DFT results

Task: estimate the r2SCAN result for ReRuP in P-62m.
Answer: net magnetization 0.00 μB per atom

Task: estimate the r2SCAN result for ZrTaOs2Ir2 in No. 123.
Answer: net magnetization 0.00 μB per atom

Task: estimate the r2SCAN result for Zr6TiFe14Co8 in No. 225.
Answer: net magnetization 1.35 μB per atom

Q: What does PBE give for Hf5Os4Ir in No. 123?
A: The net magnetization is 0.00 μB per atom.